At the dielectric-dependent r²SCAN hybrid on r²SCAN geometries level, substitutional Ni on the Si site at the interstitial-type Frank partial dislocation in Si (silicon) (Fd-3m, #227) (Burgers vector 1/3⟨111⟩, line along ⟨110⟩, fault plane (111), core structure: 5/7 ring, with every atom fourfold, one defect per 15.4 Å of line) (remark: the same calculation in r2SCAN missed its lab check) shows a dislocation binding energy with the Fermi level at the middle of the band gap, positive if attractive, defect charge -1 in the bulk and 0 at the dislocation core of 1.75 eV.

According to DFT-r2SCAN, interstitial H at the Si core of the Frank partial of vacancy type in SiC (P63mc) (4H polytype, Burgers vector 1/4[0001], line along ⟨11-20⟩, fault plane (0001), lowest core structure found, one defect per 12.3 Å of line) (remark: this method missed its lab check in Si) has a binding energy to the dislocation (positive = attractive) at a Fermi level 0.57 eV above the VBM of 1.85 eV and a binding energy to the dislocation (positive = attractive) at a Fermi level 1.74 eV above the VBM of 1.86 eV.